Simulation summary

| Compound | Space group | Case | Functional | Remark | Result |
|---|---|---|---|---|---|
| a-In–Ga–Zn–O with cation ratio In:Ga:Zn = 3:2:1 | - | In atom (neighbours O at 2.06, 2.06, 2.14, 2.25 and 2.26 Å; nearest metal Ga at 2.89 Å; 2.01 Å from the defect) at an O vacancy with one H 3.4 Å away (charge 0; as H on metal; the missing O was bonded to 2 In and 2 Ga; the metals nearest to the vacant site are Ga at 1.9 Å, In at 2.0 Å, Zn at 2.2 Å, Ga at 2.9 Å and Zn at 3.7 Å) | HSE06 on r²SCAN geometries | not checked against measurements; a learned potential made the glass; this method's Ga and In couplings were 30 to 70% too small in two measured radicals; the isotropic part lacks core polarization; this form is never the stable one in HSE06 | isotropic hyperfine constant A_iso of ¹¹⁵In 398 MHz; principal value of A(¹¹⁵In) with the smallest magnitude 372 MHz; intermediate-magnitude principal value of the ¹¹⁵In hyperfine tensor 376 MHz; ¹¹⁵In HFCC (largest-magnitude principal component) 446 MHz |
| cubic aluminium | Fm3̄m | Br at a vacancy trap site | PBEsol on rescaled r²SCAN geometries | not checked against measurements; the small cell strains the interstitial, raising its energy | common logarithm of the vacancy content per matrix atom that puts half of the Br in Br–vacancy complexes at 100 °C -43.8; common logarithm of the vacancy content per matrix atom that puts half of the Br in Br–vacancy complexes at 400 °C -24.6; common logarithm of the vacancy content per matrix atom that puts half of the Br in Br–vacancy complexes at 800 °C -15.8 |
| α-quartz SiO2(10-10) with 7.6 vicinal silanols per nm², after adsorbing 1.5 HF per nm² | - | removal of one surface atom as H2O(g), 1.31 nm² cell | RPBE//r²SCAN+rVV10 | not checked against measurements; an upper bound | energy cost of removal at the easiest site found, with any ligands abstracted from the surface 0.17 eV |
| amorphous InGaZnO₄ generated with a cooling rate of 270 K/ps | - | O atom (bonded to 1 In, 1 Ga and 2 Zn; 2.81 Å from the defect) at an O vacancy with one H 2.3 Å away (charge -1; as H on metal; the missing O was bonded to 2 In and 2 Zn; the metals nearest to the vacant site are Zn at 1.6 Å, In at 1.8 Å, Zn at 1.9 Å, In at 2.3 Å and Ga at 3.4 Å) | r2SCAN | not checked against measurements; a learned potential made the glass; it may ionize in a larger cell; metals trap two of the electrons, and in HSE06 such forms are almost never as stable as charge +1; without the cell's charged background, about 0.2 eV higher per unit of positive charge; with the core hole its sign may differ | initial-state O 1s core-level binding energy shift relative to the O average in the defect-free film -0.05 eV; defect-induced initial-state shift in the O 1s binding energy of the same atom -0.10 eV |